| compound | case | theory | remark | result |
|---|---|---|---|---|
| surface reaction Ti(NH2)F4_ads → TiF4_ads + NH2_ads at the N/Ti-terminated (100) surface of TiN | - | RPBE//rev-vdW-DF2 | - | forward barrier Ea,fwd, referenced to the adsorbed reactant 1.23 eV |
| reaction Si(CH3)(OC(CH3)(CHC(CH3)(O)))* → acac* + SiCH3* on Ru(0001) | acac: acetylacetonate | optB88-vdW//rev-vdW-DF2 | the same calculation in rev-vdW-DF2 missed its lab check | forward barrier Ea,fwd, referenced to the adsorbed reactant 0.57 eV |
| the reaction Ir(cyclo[CCHCHCHCH])* → Ir* + cyclo[CCHCHCHCH]* on Ir(111) | - | r²SCAN+rVV10//rev-vdW-DF2 | the same calculation in rev-vdW-DF2 missed its lab check | forward barrier Ea,fwd, referenced to the adsorbed reactant 1.09 eV |
| the reaction Mo(PF2)2(PF3)* → Mo(PF2)2* + PF3* on Mo(110) | - | RPBE//rev-vdW-DF2 | a ligand is bound by another atom than usual; the saddle is mainly another motion than the bond's breaking; a reactant or product has no intact minimum; further bonds break past the saddle | forward barrier Ea,fwd, referenced to the adsorbed reactant 0.06 eV |
| *MoO(NH3)Cl2 → *MoOCl2 + *NH3 on β-Mo2N(001) (Mo/N-terminated) | - | rev-vdW-DF2 | this method missed its lab check | forward barrier Ea,fwd, referenced to the adsorbed reactant 0.57 eV |
| dissociation of adsorbed Ta(CH3)3(NH3)Cl2 to adsorbed Ta(CH3)2(NH3)Cl2 and CH3 on N-terminated ε-TaN(10-11) | - | RPBE//rev-vdW-DF2 | the barrier may be far too high, as the path may not begin at the reactant's lowest pose | forward barrier Ea,fwd, referenced to the adsorbed reactant 0.58 eV |
| SiH2Cl2* → SiH2Cl* + Cl* on Co-precovered Co/Si-terminated CoSi(100) (20.5 Co/nm²) | slab area 1.17 × 10⁻¹⁴ cm² per cell | optB88-vdW//rev-vdW-DF2 | the same calculation in rev-vdW-DF2 missed its lab check on clean surfaces' barriers; it may split as it lands; the saddle is mainly another motion than the bond's breaking; further bonds break past the saddle | forward barrier Ea,fwd, referenced to the adsorbed reactant 0.07 eV |
| Al(CH3)Cl2(a) → Al(CH3)Cl(a) + Cl(a) on the Rh(111) facet | - | RPBE//rev-vdW-DF2 | - | forward barrier Ea,fwd, referenced to the adsorbed reactant 0.13 eV; ETS − E(gas-phase reactant) -0.71 eV |
| cleavage of one Cl atom from adsorbed SiCl3 to form SiCl2* and Cl* on the Sc/Si termination of ScSi(010) (axes chosen so that c < a < b) | - | rev-vdW-DF2 | this method missed its lab check; the program warned about an electronic state; the saddle has no imaginary mode on a rigid slab; the barrier may be too low, as DFT didn't follow the whole path | forward barrier Ea,fwd, referenced to the adsorbed reactant 0.00 eV |
| the reaction CH3CH* → CH3C* + H* on Si-terminated Mo5Si3(110) | - | optB88-vdW//rev-vdW-DF2 | the same calculation in rev-vdW-DF2 missed its lab check | forward barrier Ea,fwd, referenced to the adsorbed reactant 0.61 eV |
| the reaction SiCl3I* → SiCl2I* + Cl* on Si-terminated IrSi(011) (axes b < a < c) | - | RPBE//rev-vdW-DF2 | further bonds break past the saddle; the reactant is unbound in this method, so this means little | forward barrier Ea,fwd, referenced to the adsorbed reactant 0.94 eV |
| AlH3Cl(a) → AlH2Cl(a) + H(a) on Al3Sc(111)-Al/Sc | - | RPBE//rev-vdW-DF2 | the saddle has no imaginary mode on a rigid slab; the saddle is mainly another motion than the bond's breaking; the top lies below the separated reactants or products | forward barrier Ea,fwd, referenced to the adsorbed reactant -0.08 eV |
| reaction Co(CH3CH(CH3)NCHCHNC(CH3)CH3)(iPr-dad)* → Co(iPr-dad)* + CH3CH(CH3)NCHCHNC(CH3)CH3* on Al/Co-terminated CoAl(110) | iPr-dad: 1,4-diisopropyl-1,4-diazabutadiene | RPBE//rev-vdW-DF2 | the program warned about an electronic state; the barrier may be far too high, as the path may not begin at the reactant's lowest pose | forward barrier Ea,fwd, referenced to the adsorbed reactant 1.00 eV |
| reaction Ni(CH3CH(CH3)NC(CH2)NCH(CH3)CH3)(iPr-amd)* → Ni(iPr-amd)* + CH3CH(CH3)NC(CH2)NCH(CH3)CH3* on Si-terminated NiSi2(111) | iPr-amd: N,N'-diisopropylacetamidinate | RPBE//rev-vdW-DF2 | close to its periodic image, so may depend on the cell's size | forward barrier Ea,fwd, referenced to the adsorbed reactant 0.09 eV |
| HCO(a) → CH(a) + O(a) on the Pt(111) facet | - | RPBE//rev-vdW-DF2 | - | forward barrier Ea,fwd, referenced to the adsorbed reactant 2.32 eV |
| reaction SiOC(CH3)(CHC(CH3)(O))* → acac* + Si* on Ni/Si-terminated NiSi(010) (axes b < a < c) | acac: acetylacetonate | RPBE//rev-vdW-DF2 | - | forward barrier Ea,fwd, referenced to the adsorbed reactant 1.08 eV |